DFT results

## amorphous InGaZnO4, Ga atom (bonded to 4 O; 3.26 Å from the defect) at an O vacancy holding one H (charge +1; as H on metal; the missing O was bonded to 1 In and 3 Zn; nearest metals Zn at 1.8 Å, Zn at 2.0 Å, In at 2.2 Å, Zn at 2.6 Å and Ga at 3.3 Å)
HSE06 on r2SCAN geometries results
remark: such values missed their lab check; a learned potential made the glass; the sign means little, as η is near 1
quadrupole coupling C_Q of ⁷¹Ga: 11.1 MHz

## amorphous In-Ga oxide (In:Ga = 1:1), Ga atom (neighbours O at 1.82, 1.89 and 1.93 Å; H at 1.56 Å; nearest metal Ga at 2.88 Å; 1.56 Å from the defect) at an O vacancy holding one H (charge +1; as H on metal; the missing O was bonded to 2 In and 2 Ga; nearest metals In at 2.2 Å, Ga at 2.4 Å, Ga at 2.4 Å, In at 2.8 Å and Ga at 3.4 Å)
LAK on r2SCAN geometries results
remark: such values missed their lab check; a learned potential made the glass
quadrupole coupling C_Q of ⁷¹Ga: 26.3 MHz
field-gradient asymmetry η: 0.86

## amorphous Ga2O3, Ga atom (bonded to 4 O; 3.85 Å from the defect) at an O vacancy (charge 0; the missing O was bonded to 3 Ga; nearest metals Ga at 1.3 Å, Ga at 1.8 Å, Ga at 1.9 Å, Ga at 3.2 Å and Ga at 3.4 Å)
HSE06 on r2SCAN geometries results
remark: such values missed their lab check; a learned potential made the glass; includes a lasting rearrangement of the glass; the sign means little, as η is near 1
quadrupole coupling C_Q of ⁷¹Ga: -23.0 MHz

## gallium zinc oxide (amorphous, 5 Ga per 1 Zn), Ga atom (bonded to 5 O; 2.08 Å from the defect) at an O vacancy holding one H (charge -1; as H on metal; the missing O was bonded to 2 Ga and 2 Zn; nearest metals Ga at 1.4 Å, Ga at 1.7 Å, Ga at 2.1 Å, Ga at 3.0 Å and Ga at 3.6 Å)
HSE06 on r2SCAN geometries results
remark: such values missed their lab check; a learned potential made the glass; metals trap two of the electrons, and in HSE06 such forms are almost never as stable as charge +1
quadrupole coupling C_Q of ⁷¹Ga: -20.0 MHz

## amorphous multicomponent oxide with In, Ga and Zn cations in a mole ratio of 3:1:2, Ga atom (neighbours O at 1.82, 1.85 and 1.88 Å; H at 1.59 Å; nearest metal Ga at 2.93 Å; 1.59 Å from the defect) at an O vacancy holding one H (charge +1; as H on metal; the missing O was bonded to 1 In, 1 Ga and 2 Zn; nearest metals Ga at 1.7 Å, In at 2.2 Å, Zn at 2.9 Å, Zn at 3.0 Å and Zn at 3.0 Å)
r²SCAN results
remark: such values missed their lab check; a learned potential made the glass; includes a lasting rearrangement of the glass
quadrupole coupling C_Q of ⁷¹Ga: 13.9 MHz
field-gradient asymmetry η: 0.39

## indium gallium oxide (amorphous, 3 In per 1 Ga), Ga atom (bonded to 4 O at 1.81 to 1.88 Å), non-defective cell, melt-quench realization 3
r²SCAN results
remark: such values missed their lab check; a learned potential made the glass
quadrupole coupling C_Q of ⁷¹Ga: 20.0 MHz
field-gradient asymmetry η: 0.15

## amorphous In-Ga-Zn oxide (In:Ga:Zn = 2:1:2), Ga atom (bonded to 4 O at 1.80 to 1.86 Å), defect-free, quenched sample 1
r2SCAN with semicore states results
remark: such values missed their lab check; a learned potential made the glass
quadrupole coupling C_Q of ⁷¹Ga: 18.9 MHz

## amorphous In-Ga-Zn oxide (In:Ga:Zn = 1:3:2), Ga atom (bonded to 5 O; 2.76 Å from the defect) at interstitial H (charge +1; as a hydroxyl; nearest metals Zn at 2.4 Å, Zn at 2.5 Å, Ga at 2.6 Å, Zn at 2.7 Å and In at 2.7 Å)
HSE06 on r2SCAN geometries results
remark: such values missed their lab check; a learned potential made the glass
quadrupole coupling C_Q of ⁷¹Ga: 17.2 MHz

## amorphous multicomponent oxide with In, Ga and Zn cations in a mole ratio of 2:2:1, Ga atom (bonded to 4 O; 3.82 Å from the defect) at interstitial H (charge -1; as H on metal; nearest metals Ga at 1.6 Å, In at 2.5 Å, Zn at 3.3 Å, Zn at 3.3 Å and In at 3.3 Å)
r²SCAN results
remark: such values missed their lab check; a learned potential made the glass; usually not the lowest form at this charge
quadrupole coupling C_Q of ⁷¹Ga: -16.7 MHz
field-gradient asymmetry η: 0.54

## amorphous Ga-Zn oxide (Ga:Zn = 1:2), Ga atom (bonded to 4 O; 3.69 Å from the defect) at interstitial H (charge +1; as a hydroxyl; nearest metals Ga at 2.4 Å, Zn at 2.5 Å, Zn at 2.6 Å, Ga at 2.8 Å and Zn at 3.1 Å)
HSE06 on r2SCAN geometries results
remark: such values missed their lab check; a learned potential made the glass
quadrupole coupling C_Q of ⁷¹Ga: 18.4 MHz

## amorphous multicomponent oxide with In, Ga and Zn cations in a mole ratio of 4:1:1, Ga atom (bonded to 4 O at 1.81 to 1.90 Å), non-defective cell, melt-quench realization 3
LAK on r2SCAN geometries results
remark: such values missed their lab check; a learned potential made the glass
quadrupole coupling C_Q of ⁷¹Ga: -16.0 MHz

## amorphous multicomponent oxide with In, Ga and Zn cations in a mole ratio of 1:3:6, Ga atom (bonded to 4 O; 3.25 Å from the defect) at an O vacancy holding one H (charge -1; as H on metal; the missing O was bonded to 1 In, 1 Ga and 1 Zn; nearest metals Ga at 2.1 Å, Zn at 2.3 Å, Zn at 3.1 Å, In at 3.4 Å and Zn at 3.5 Å)
HSE06 on r2SCAN geometries results
remark: such values missed their lab check; a learned potential made the glass; it may ionize in a larger cell; metals trap two of the electrons, and in HSE06 such forms are almost never as stable as charge +1
quadrupole coupling C_Q of ⁷¹Ga: -11.8 MHz

## amorphous In-Ga-Zn oxide (In:Ga:Zn = 1:2:1), Ga atom (bonded to 5 O; 2.50 Å from the defect) at interstitial H (charge +1; as a hydroxyl; nearest metals Ga at 2.5 Å, In at 2.7 Å, Zn at 2.7 Å, In at 2.9 Å and Ga at 2.9 Å)
r²SCAN results
remark: such values missed their lab check; a learned potential made the glass
quadrupole coupling C_Q of ⁷¹Ga: -21.1 MHz
field-gradient asymmetry η: 0.72

## indium gallium oxide (amorphous, 1 In per 5 Ga), Ga atom (bonded to 4 O; 3.69 Å from the defect) at an O vacancy (charge +2; the missing O was bonded to 1 In and 2 Ga; nearest metals Ga at 2.0 Å, In at 2.4 Å, Ga at 2.5 Å, Ga at 3.4 Å and Ga at 3.7 Å)
r²SCAN results
remark: such values missed their lab check; a learned potential made the glass; the structure isn't a minimum in HSE06; includes a lasting rearrangement of the glass
quadrupole coupling C_Q of ⁷¹Ga: 23.5 MHz
field-gradient asymmetry η: 0.69

## indium gallium oxide (amorphous, 1 In per 2 Ga), Ga atom (bonded to 5 O; to 4 O without the defect; 2.91 Å from the defect) at interstitial H (charge -1; as a hydroxyl; nearest metals In at 2.6 Å, In at 2.7 Å, Ga at 2.9 Å, Ga at 3.0 Å and Ga at 3.2 Å)
LAK on r2SCAN geometries results
remark: such values missed their lab check; a learned potential made the glass; metals trap two of the electrons, and in HSE06 such forms are almost never as stable as charge +1; includes a lasting rearrangement of the glass; the sign means little, as η is near 1
quadrupole coupling C_Q of ⁷¹Ga: 16.7 MHz

## amorphous multicomponent oxide with In, Ga and Zn cations in a mole ratio of 1:1:4, Ga atom (bonded to 4 O; 3.75 Å from the defect) at an O vacancy (charge 0; the missing O was bonded to 1 In, 1 Ga and 1 Zn; nearest metals In at 1.9 Å, Zn at 2.0 Å, Ga at 2.0 Å, Zn at 3.2 Å and Zn at 3.3 Å)
LAK on r2SCAN geometries results
remark: such values missed their lab check; a learned potential made the glass; it may ionize in a larger cell
quadrupole coupling C_Q of ⁷¹Ga: -14.6 MHz

## gallium zinc oxide (amorphous, 2 Ga per 1 Zn), Ga atom (bonded to 4 O; 3.78 Å from the defect) at an O vacancy (charge +2; the missing O was bonded to 3 Ga; nearest metals Ga at 2.0 Å, Ga at 2.2 Å, Ga at 2.4 Å, Zn at 3.1 Å and Ga at 3.1 Å)
HSE06 on r2SCAN geometries results
remark: such values missed their lab check; a learned potential made the glass
quadrupole coupling C_Q of ⁷¹Ga: -20.5 MHz

## gallium zinc oxide (amorphous, 1 Ga per 1 Zn), Ga atom (bonded to 4 O; 3.27 Å from the defect) at an O vacancy holding one H (charge -1; as H on metal; the missing O was bonded to 2 Ga and 1 Zn; nearest metals Ga at 1.9 Å, Zn at 1.9 Å, Ga at 2.4 Å, Zn at 3.2 Å and Ga at 3.3 Å)
LAK on r2SCAN geometries results
remark: such values missed their lab check; a learned potential made the glass; metals trap two of the electrons, and in HSE06 such forms are almost never as stable as charge +1
quadrupole coupling C_Q of ⁷¹Ga: 13.5 MHz

## amorphous multicomponent oxide with In, Ga and Zn cations in a mole ratio of 2:1:1, Ga atom (neighbours O at 1.81, 1.90 and 1.96 Å; H at 1.62 Å; nearest metal In at 2.99 Å; 1.62 Å from the defect) at an O vacancy holding one H (charge +1; as H on metal; the missing O was bonded to 1 In and 2 Ga; nearest metals Ga at 1.8 Å, In at 2.0 Å, Ga at 2.7 Å, Zn at 3.2 Å and In at 3.3 Å)
LAK on r2SCAN geometries results
remark: such values missed their lab check; a learned potential made the glass
quadrupole coupling C_Q of ⁷¹Ga: -27.0 MHz
field-gradient asymmetry η: 0.52

## amorphous multicomponent oxide with In, Ga and Zn cations in a mole ratio of 1:4:1, Ga atom (bonded to 5 O; 3.65 Å from the defect) at an O vacancy holding one H (charge -1; as H on metal; the missing O was bonded to 1 In and 2 Ga; nearest metals Ga at 1.5 Å, In at 1.6 Å, Ga at 2.3 Å, Ga at 3.3 Å and Zn at 3.6 Å)
LAK on r2SCAN geometries results
remark: such values missed their lab check; a learned potential made the glass; metals trap two of the electrons, and in HSE06 such forms are almost never as stable as charge +1
quadrupole coupling C_Q of ⁷¹Ga: 23.6 MHz